HSE06@PBE predicts that rhombohedral HgZnS₂ (No. 160) (at 6 GPa) has a theoretical band gap of 1.48 eV.
PBEsol predicts that monoclinic Zr₂Ta₅C₇ (No. 12) (+0.8% [001] uniaxial strain) has a density of states within about 0.4 eV of the Fermi level of 0.298 states/eV per atom, an energy relative to the unstrained cell of 1.205 meV/atom and a uniaxial stress, positive in tension of 4.308 GPa.